Calculated properties

La,P co-doped antipolar orthorhombic Pbca Hf0.5Zr0.5O2 with 3.12% La and 3.12% P on the cation sites, 0 GPa, Hf15Zr15LaPO64 quasirandom supercell, single configuration by DFT-PBEsol (remark: not checked against measurements) -> smallest pseudocubic lattice constant 5.025 angstrom, pseudocubic lattice parameter b_pc, with a_pc ≤ b_pc ≤ c_pc 5.098 angstrom, maximum pseudocubic lattice parameter 5.262 angstrom
HfO2 in the antipolar Pbca structure with a cation-site Ti doping level of 6.25%, in-plane lattice fixed to the polar phase's (001) plane at +1% biaxial strain, most stable orientation of this phase, one Hf30Ti2O64 special quasirandom structure by DFT-r2SCAN (remark: not checked against measurements) -> smallest pseudocubic lattice constant 4.950 angstrom, pseudocubic lattice parameter b_pc, with a_pc ≤ b_pc ≤ c_pc 5.061 angstrom, maximum pseudocubic lattice parameter 5.295 angstrom
HfO2 + 6.25 at.% Na (cation basis), orthorhombic Pbca, antipolar, with 4.69% of O sites empty to balance the dopant charge, 0 GPa, Hf30Na2O61 quasirandom supercell, single configuration by DFT-PBEsol (remark: not checked against measurements) -> smallest pseudocubic lattice constant 4.989 angstrom, pseudocubic lattice parameter b_pc, with a_pc ≤ b_pc ≤ c_pc 5.096 angstrom, maximum pseudocubic lattice parameter 5.212 angstrom
polar o-ZrO2 with 6.25% of the cations replaced by Nd and 1.56% of the O sites left vacant as compensation, in-plane lattice fixed to the polar phase's (001) plane at -2% biaxial strain, most stable orientation of this phase, one Zr30Nd2O63 special quasirandom structure by DFT (LDA) (remark: not checked against measurements) -> smallest pseudocubic lattice constant 4.938 angstrom, pseudocubic lattice parameter b_pc, with a_pc ≤ b_pc ≤ c_pc 5.129 angstrom, maximum pseudocubic lattice parameter 5.258 angstrom
La,Ta co-doped antipolar orthorhombic Pbca Hf0.5Zr0.5O2 with 6.25% La and 6.25% Ta on the cation sites, in-plane lattice fixed to the polar phase's (001) plane at 0% biaxial strain, most stable orientation of this phase, one Hf14Zr14La2Ta2O64 special quasirandom structure by DFT-PBEsol (remark: not checked against measurements) -> smallest pseudocubic lattice constant 5.045 angstrom, pseudocubic lattice parameter b_pc, with a_pc ≤ b_pc ≤ c_pc 5.072 angstrom, maximum pseudocubic lattice parameter 5.263 angstrom
ZrO2 in the tetragonal P42/nmc structure with Al replacing 12.5% of the cations, charge-balanced by vacancies on 3.12% of the O sites, in-plane lattice fixed to the polar phase's (111) plane at 0% biaxial strain, most stable orientation of this phase, one Zr28Al4O62 special quasirandom structure by r²SCAN+rVV10 (remark: not checked against measurements; the tetragonal cell is distorted, and is tetragonal only on average) -> smallest pseudocubic lattice constant 5.047 angstrom, pseudocubic lattice parameter b_pc, with a_pc ≤ b_pc ≤ c_pc 5.084 angstrom, maximum pseudocubic lattice parameter 5.184 angstrom
polar o-HfO2 with 6.25% of the cations replaced by Ca and 3.12% of the O sites left vacant as compensation, in-plane lattice fixed to the polar phase's (001) plane at +2% biaxial strain, most stable orientation of this phase, one Hf30Ca2O62 special quasirandom structure by DFT-PBEsol (remark: not checked against measurements) -> smallest pseudocubic lattice constant 4.971 angstrom, pseudocubic lattice parameter b_pc, with a_pc ≤ b_pc ≤ c_pc 5.122 angstrom, maximum pseudocubic lattice parameter 5.343 angstrom
polar orthorhombic (Pca21) ZrO2 with Sc on 12.5% of the cation sites and compensating vacancies on 3.12% of the O sites, clamped to the polar phase's (111) plane at 0% biaxial strain, in its own lowest orientation, one quasi-random Zr28Sc4O62 cell by DFT-r2SCAN (remark: not checked against measurements; the best-oriented polar phase is strongly distorted) -> smallest pseudocubic lattice constant 5.075 angstrom, pseudocubic lattice parameter b_pc, with a_pc ≤ b_pc ≤ c_pc 5.120 angstrom, maximum pseudocubic lattice parameter 5.249 angstrom
polar o-Hf0.5Zr0.5O2 with 6.25% of the cations replaced by Er and 1.56% of the O sites left vacant as compensation, in-plane lattice fixed to the polar phase's (001) plane at +2% biaxial strain, most stable orientation of this phase, one Hf15Zr15Er2O63 special quasirandom structure by r²SCAN+rVV10 (remark: not checked against measurements) -> smallest pseudocubic lattice constant 4.995 angstrom, pseudocubic lattice parameter b_pc, with a_pc ≤ b_pc ≤ c_pc 5.156 angstrom, maximum pseudocubic lattice parameter 5.366 angstrom
ZrO2 in the tetragonal P42/nmc structure with Pr replacing 12.5% of the cations, charge-balanced by vacancies on 3.12% of the O sites, 0 GPa, Zr28Pr4O62 quasirandom supercell, single configuration by DFT-HSE06 (remark: not checked against measurements) -> smallest pseudocubic lattice constant 5.146 angstrom, pseudocubic lattice parameter b_pc, with a_pc ≤ b_pc ≤ c_pc 5.149 angstrom, maximum pseudocubic lattice parameter 5.196 angstrom
Y/Mo co-doped tetragonal ZrO2 (P42/nmc) with 6.25% Y and 3.12% Mo on the cation sites, 0 GPa, Zr29Y2MoO64 quasirandom supercell, single configuration by DFT-PBEsol (remark: not checked against measurements) -> smallest pseudocubic lattice constant 5.083 angstrom, pseudocubic lattice parameter b_pc, with a_pc ≤ b_pc ≤ c_pc 5.108 angstrom, maximum pseudocubic lattice parameter 5.160 angstrom
P21/c ZrO2 with 6.25% of the cations replaced by Zn and 6.25% by W, 0 GPa, Zr28Zn2W2O64 quasirandom supercell, single configuration by DFT-HSE06 (remark: not checked against measurements) -> smallest pseudocubic lattice constant 5.134 angstrom, pseudocubic lattice parameter b_pc, with a_pc ≤ b_pc ≤ c_pc 5.174 angstrom, maximum pseudocubic lattice parameter 5.314 angstrom
polar orthorhombic (Pca21) HfO2 with Al on 6.25% of the cation sites and Ta on 6.25% of the cation sites, in-plane lattice fixed to the polar phase's (001) plane at +2% biaxial strain, most stable orientation of this phase, one Hf28Al2Ta2O64 special quasirandom structure by r²SCAN+rVV10 (remark: not checked against measurements) -> smallest pseudocubic lattice constant 4.933 angstrom, pseudocubic lattice parameter b_pc, with a_pc ≤ b_pc ≤ c_pc 5.079 angstrom, maximum pseudocubic lattice parameter 5.338 angstrom
polar o-ZrO2 with 12.5% of the cations replaced by La and 3.12% of the O sites left vacant as compensation, in-plane lattice fixed to the polar phase's (001) plane at -2% biaxial strain, most stable orientation of this phase, one Zr28La4O62 special quasirandom structure by DFT-r2SCAN (remark: not checked against measurements; the best-oriented polar phase is strongly distorted) -> smallest pseudocubic lattice constant 5.047 angstrom, pseudocubic lattice parameter b_pc, with a_pc ≤ b_pc ≤ c_pc 5.190 angstrom, maximum pseudocubic lattice parameter 5.348 angstrom
monoclinic (P21/c) HfO2 with La on 12.5% of the cation sites, Si on 6.25% of the cation sites and compensating vacancies on 3.12% of the O sites, stress-free, one quasi-random Hf26La4Si2O62 cell by r²SCAN+rVV10 (remark: not checked against measurements; a more distorted form of the stress-free monoclinic phase is lower) -> smallest pseudocubic lattice constant 5.176 angstrom, pseudocubic lattice parameter b_pc, with a_pc ≤ b_pc ≤ c_pc 5.183 angstrom, maximum pseudocubic lattice parameter 5.350 angstrom
V,N-codoped monoclinic ZrO2 (P21/c) with V on 6.25% of cation sites and N on 3.12% of anion sites, 0 GPa, Zr30V2O62N2 quasirandom supercell, single configuration by DFT (LDA) (remark: not checked against measurements) -> smallest pseudocubic lattice constant 5.081 angstrom, pseudocubic lattice parameter b_pc, with a_pc ≤ b_pc ≤ c_pc 5.152 angstrom, maximum pseudocubic lattice parameter 5.239 angstrom
antipolar orthorhombic (Pbca) Hf0.5Zr0.5O2 with Al on 6.25% of the cation sites and compensating vacancies on 1.56% of the O sites, clamped to the polar phase's (001) plane at +1% biaxial strain, in its own lowest orientation, one quasi-random Hf15Zr15Al2O63 cell by DFT-r2SCAN (remark: not checked against measurements) -> smallest pseudocubic lattice constant 4.971 angstrom, pseudocubic lattice parameter b_pc, with a_pc ≤ b_pc ≤ c_pc 5.080 angstrom, maximum pseudocubic lattice parameter 5.313 angstrom
Ga,P co-doped antipolar orthorhombic Pbca Hf0.5Zr0.5O2 with 9.38% Ga and 9.38% P on the cation sites, 0 GPa, Hf13Zr13Ga3P3O64 quasirandom supercell, single configuration by DFT-PBEsol (remark: not checked against measurements) -> smallest pseudocubic lattice constant 4.975 angstrom, pseudocubic lattice parameter b_pc, with a_pc ≤ b_pc ≤ c_pc 5.104 angstrom, maximum pseudocubic lattice parameter 5.209 angstrom
antipolar orthorhombic (Pbca) ZrO2 with Y on 12.5% of the cation sites and compensating vacancies on 3.12% of the O sites, clamped to the polar phase's (111) plane at -2% biaxial strain, in its own lowest orientation, one quasi-random Zr28Y4O62 cell by DFT-r2SCAN (remark: not checked against measurements) -> smallest pseudocubic lattice constant 5.091 angstrom, pseudocubic lattice parameter b_pc, with a_pc ≤ b_pc ≤ c_pc 5.130 angstrom, maximum pseudocubic lattice parameter 5.221 angstrom
polar orthorhombic (Pca21) HfO2 with Y on 6.25% of the cation sites and Ta on 6.25% of the cation sites, in-plane lattice fixed to the polar phase's (001) plane at 0% biaxial strain, most stable orientation of this phase, one Hf28Y2Ta2O64 special quasirandom structure by DFT-r2SCAN (remark: not checked against measurements) -> smallest pseudocubic lattice constant 5.042 angstrom, pseudocubic lattice parameter b_pc, with a_pc ≤ b_pc ≤ c_pc 5.071 angstrom, maximum pseudocubic lattice parameter 5.255 angstrom
polar orthorhombic (Pca21) ZrO2 with La on 6.25% of the cation sites and compensating vacancies on 1.56% of the O sites, clamped to the polar phase's (001) plane at -2% biaxial strain, in its own lowest orientation, one quasi-random Zr30La2O63 cell by r²SCAN+rVV10 (remark: not checked against measurements) -> smallest pseudocubic lattice constant 4.985 angstrom, pseudocubic lattice parameter b_pc, with a_pc ≤ b_pc ≤ c_pc 5.194 angstrom, maximum pseudocubic lattice parameter 5.322 angstrom
antipolar orthorhombic (Pbca) HfO2 with Y on 6.25% of the cation sites and P on 6.25% of the cation sites, stress-free, one quasi-random Hf28Y2P2O64 cell by DFT-PBEsol (remark: not checked against measurements) -> smallest pseudocubic lattice constant 5.064 angstrom, pseudocubic lattice parameter b_pc, with a_pc ≤ b_pc ≤ c_pc 5.072 angstrom, maximum pseudocubic lattice parameter 5.219 angstrom
HfO2 + 6.25 at.% Gd (cation basis), orthorhombic Pbca, antipolar, with 1.56% of O sites empty to balance the dopant charge, in-plane lattice fixed to the polar phase's (001) plane at 0% biaxial strain, most stable orientation of this phase, one Hf30Gd2O63 special quasirandom structure by DFT-PBEsol (remark: not checked against measurements) -> smallest pseudocubic lattice constant 5.036 angstrom, pseudocubic lattice parameter b_pc, with a_pc ≤ b_pc ≤ c_pc 5.066 angstrom, maximum pseudocubic lattice parameter 5.247 angstrom
non-polar orthorhombic (Pbcn) HfO2 with Y on 6.25% of the cation sites and compensating vacancies on 1.56% of the O sites, clamped to the polar phase's (001) plane at -2% biaxial strain, in its own lowest orientation, one quasi-random Hf30Y2O63 cell by r²SCAN+rVV10 (remark: not checked against measurements) -> smallest pseudocubic lattice constant 4.934 angstrom, pseudocubic lattice parameter b_pc, with a_pc ≤ b_pc ≤ c_pc 5.140 angstrom, maximum pseudocubic lattice parameter 5.680 angstrom
polar o-HfO2 with 3.12% of the cations replaced by Be and 1.56% of the O sites left vacant as compensation, in-plane lattice fixed to the polar phase's (001) plane at -2% biaxial strain, most stable orientation of this phase, one Hf31BeO63 special quasirandom structure by DFT-PBEsol (remark: not checked against measurements) -> smallest pseudocubic lattice constant 4.932 angstrom, pseudocubic lattice parameter b_pc, with a_pc ≤ b_pc ≤ c_pc 5.125 angstrom, maximum pseudocubic lattice parameter 5.243 angstrom
polar orthorhombic (Pca21) ZrO2 with In on 6.25% of the cation sites and compensating vacancies on 1.56% of the O sites, clamped to the polar phase's (111) plane at 0% biaxial strain, in its own lowest orientation, one quasi-random Zr30In2O63 cell by DFT (LDA) (remark: not checked against measurements) -> smallest pseudocubic lattice constant 5.024 angstrom, pseudocubic lattice parameter b_pc, with a_pc ≤ b_pc ≤ c_pc 5.045 angstrom, maximum pseudocubic lattice parameter 5.220 angstrom
monoclinic P21/c Hf0.75Zr0.25O2 with 6.25% cation-site Al doping and 1.56% of O sites vacant for charge compensation, 0 GPa, Hf23Zr7Al2O63 quasirandom supercell, single configuration by r²SCAN+rVV10 (remark: not checked against measurements) -> smallest pseudocubic lattice constant 5.102 angstrom, pseudocubic lattice parameter b_pc, with a_pc ≤ b_pc ≤ c_pc 5.145 angstrom, maximum pseudocubic lattice parameter 5.281 angstrom
monoclinic P21/c HfO2 with 6.25% cation-site Ba doping and 3.12% of O sites vacant for charge compensation, in-plane lattice fixed to the polar phase's (111) plane at 0% biaxial strain, most stable orientation of this phase, one Hf30Ba2O62 special quasirandom structure by DFT-r2SCAN (remark: not checked against measurements; the monoclinic phase is strongly distorted) -> smallest pseudocubic lattice constant 5.089 angstrom, pseudocubic lattice parameter b_pc, with a_pc ≤ b_pc ≤ c_pc 5.198 angstrom, maximum pseudocubic lattice parameter 5.419 angstrom
Hf0.5Zr0.5O2 (tetragonal, P42/nmc) with 1.56% of the anions replaced by Se, 0 GPa, Hf16Zr16O63Se quasirandom supercell, single configuration by r²SCAN+rVV10 (remark: not checked against measurements; the tetragonal cell is distorted, and is tetragonal only on average) -> smallest pseudocubic lattice constant 5.099 angstrom, pseudocubic lattice parameter b_pc, with a_pc ≤ b_pc ≤ c_pc 5.112 angstrom, maximum pseudocubic lattice parameter 5.246 angstrom
Hf0.5Zr0.5O2 + 18.8 at.% Ho (cation basis), orthorhombic Pbca, antipolar, with 4.69% of O sites empty to balance the dopant charge, 0 GPa, Hf13Zr13Ho6O61 quasirandom supercell, single configuration by r²SCAN+rVV10 (remark: not checked against measurements; the antipolar phase is strongly distorted; a more distorted form of the stress-free antipolar phase is lower) -> smallest pseudocubic lattice constant 5.098 angstrom, pseudocubic lattice parameter b_pc, with a_pc ≤ b_pc ≤ c_pc 5.144 angstrom, maximum pseudocubic lattice parameter 5.219 angstrom
non-polar orthorhombic (Pbcn) HfO2 with Sr on 6.25% of the cation sites and compensating vacancies on 3.12% of the O sites, with the dopants filling adjacent cation planes in turn, normal to the polar phase's c axis, stress-free, Hf30Sr2O62 cell by DFT-PBEsol (remark: not checked against measurements) -> smallest pseudocubic lattice constant 4.943 angstrom, pseudocubic lattice parameter b_pc, with a_pc ≤ b_pc ≤ c_pc 5.218 angstrom, maximum pseudocubic lattice parameter 5.668 angstrom
antipolar orthorhombic (Pbca) Hf0.75Zr0.25O2 with Gd on 12.5% of the cation sites and compensating vacancies on 3.12% of the O sites, stress-free, one quasi-random Hf21Zr7Gd4O62 cell by DFT (LDA) (remark: not checked against measurements) -> smallest pseudocubic lattice constant 5.017 angstrom, pseudocubic lattice parameter b_pc, with a_pc ≤ b_pc ≤ c_pc 5.076 angstrom, maximum pseudocubic lattice parameter 5.208 angstrom